First-principles data

[HSE] Au2CrO2 (P-3m1), +1% biaxial strain in the (0001) plane, other dimensions held: computed VBM–CBM gap = 0.00 eV
[HSE] HgTlInSnI4 (Cm, monoclinic): mixing enthalpy with respect to C2/m HgTl2SnI4 and C2/m HgIn2SnI4 = -0.013 meV atom⁻¹
[GGA-PBEsol] aluminum niobate (F-43m, cubic): computed smallest direct gap = 5.204 eV
[r2SCAN+D3(BJ)-ATM] Mg2TiGeO6 (C2/m), on the lattice of Mg2SiGeO6: computed smallest direct gap = 2.686 eV
[GGA-PBEsol] Ga2AlN3 (P3m1): cell volume per atom = 11.1 A^3/atom
[HSE] Rb4GaBr5 (I4, tetragonal): cell volume per atom = 40.7 A^3/atom
[HSE] LaTi2Al4 (I4/mmm): C33 = 154.9 GPa, C44 = 38.39 GPa, Hill-averaged Poisson ratio = 0.263, polycrystalline longitudinal sound velocity = 6.223 km s⁻¹, polycrystalline transverse sound velocity = 3.528 km s⁻¹, θD^el = 435.4 K
[HSE] Ga4AsPSb2 (I-4): computed smallest direct gap = 1.242 eV
[DFT-LDA] Ta3Nb2CN4 (P-6m2, hexagonal): computed VBM–CBM gap = 0.00 eV
[GGA-PBEsol] Cu7Al (P-6m2, hexagonal) (remark: doubtful): D(E) averaged from about 0.2 eV below to about 0.2 eV above EF = 0.242 states/eV per atom
[HSE06+D3(BJ)] Hf2TaSe4Te2 (C2/m, monoclinic): ΔHf = -1.09 eV/atom
[PET-OMAD-S (machine-learned potential)] Ti3Mo (Imma, orthorhombic): ΔHf = 0.01 eV/atom